Computed values

| crystal | space group | theory | result |
|---|---|---|---|
| V2ZnSi3 | C2, no. 5 | DFT (r2SCAN) | volume per atom 13.0 Å^3/atom |
| GaMoO3 | R-3, no. 148 | r2SCAN+U | calculated density 6.56 g/cm3; energy relative to competing phases 25 meV per atom |
| BaMn4F12 | P4/mmm, no. 123 | DFT (r2SCAN) | E_form -3.11 eV atom⁻¹ |
| Ba3CaGeN4 | P2_1/c, no. 14 | DFT (r2SCAN) | total magnetic moment per atom 0.00 μB/atom |
| SrHgNb2O7 | Imma | G0W0 from r2SCAN, before the exciton | theoretical Eg (G0W0, no excitonic correction) 3.74 eV |
| Hf2NbFe | P-3m1, no. 164 | DFT (r2SCAN) | volume per atom 18.2 Å^3/atom |
| Ce2CoSe4 | P2_1, no. 4 | DFT (r2SCAN) | volume per atom 26.7 Å^3/atom |
| Sb2TeS2 | Pnma | r2SCAN+rVV10 | calculated density 4.91 g/cm3; energy relative to competing phases 32 meV per atom; cohesive energy of the solid 3.05 eV atom⁻¹ |
| Sc2CrMoN5 | P-1, no. 2 | DFT (r2SCAN) | calculated density 5.01 g/cm3; energy relative to competing phases 118 meV per atom; cohesive energy of the solid 5.77 eV atom⁻¹ |
| YRhTiO5 | Cmc21 | DFT (r2SCAN) | theoretical Eg^dir 0.95 eV |
| calcium metagermanate (CaGeO3) | R-3c, no. 167 | DFT (r2SCAN) | total magnetic moment per atom 0.00 μB/atom |
| LiMn6O12(10-1) slab | P2/m, no. 10 | DFT (r2SCAN) | surface formation energy 0.61 J/m² |
| PtAlNbO6 | Pbcn, no. 60 | DFT (r2SCAN) | E_form -2.23 eV atom⁻¹ |
| VCo8Al7 | Pm-3m, no. 221 | DFT (r2SCAN) | highest magnetic moment on any atom 0.81 μ_B; magnetization 0.00 T; abs(P(EF)) 0.00 % |
| TlAcS2 | P4/mmm, no. 123 | r2SCAN+rVV10 | volume per atom 26.3 Å^3/atom |
| SiB5C | Cm, no. 8 | hybrid DFT (HSE06) | theoretical Eg^dir 3.63 eV |